First-principles data

At the harmonic transition-state theory on rev-vdW-DF2 level, the reaction Ti(HN(CH3)2)(NH2)(Cp)* → Ti(NH2)(Cp)* + HN(CH3)2* on N/Ti-terminated TiN(100) (remark: this method missed its lab check on barriers) shows a log10 of the forward rate constant in s⁻¹ (200 °C) of 11.3, a log10 of the forward rate constant in s⁻¹ (300 °C) of 11.7, a log10 of the forward rate constant in s⁻¹ (400 °C) of 12.0 and a log10 of the backward rate constant in s⁻¹ (300 °C, per site at unit coverages) of 7.3.
At the harmonic transition-state theory on optB88-vdW//rev-vdW-DF2 level, the reaction cyclo[CCH(O)CHCHCHCH]* → cyclo[CCCH(O)CHCHCH]* + H* on Ru(10-11) (remark: the same calculation in rev-vdW-DF2 missed its lab check on barriers) shows a log10 of the forward rate constant in s⁻¹ (200 °C) of 8.4, a log10 of the forward rate constant in s⁻¹ (300 °C) of 9.3, a log10 of the forward rate constant in s⁻¹ (400 °C) of 9.9 and a log10 of the backward rate constant in s⁻¹ (300 °C, per site at unit coverages) of 8.4.
According to harmonic transition-state theory on r2SCAN+rVV10//rev-vdW-DF2, transfer of CH3 from adsorbed Al(CH3) to the Al/Co-terminated CoAl(110) surface, leaving Al* (remark: the same calculation in rev-vdW-DF2 missed its lab check on barriers; the slab's lower magnetic state isn't used) has a log10 of the forward rate constant in s⁻¹ (200 °C) of -2.5, a log10 of the forward rate constant in s⁻¹ (300 °C) of 0.0, a log10 of the forward rate constant in s⁻¹ (400 °C) of 1.7 and a log10 of the backward rate constant in s⁻¹ (300 °C, per site at unit coverages) of 5.5.
According to harmonic transition-state theory on optB88-vdW//rev-vdW-DF2, loss of one H atom from adsorbed CH3C(CH2)CH3 to the surface, forming CH3C(CH)CH3* and H*, on Al-terminated Al3Ti(110) (remark: the same calculation in rev-vdW-DF2 missed its lab check on barriers; the surface itself rearranges) has a log10 of the forward rate constant in s⁻¹ (200 °C) of 1.1, a log10 of the forward rate constant in s⁻¹ (300 °C) of 2.8, a log10 of the forward rate constant in s⁻¹ (400 °C) of 4.1, a log10 of the backward rate constant in s⁻¹ (300 °C, per site at unit coverages) of 4.2 and a log10 of the reaction probability per collision from the gas (300 °C) of -8.3.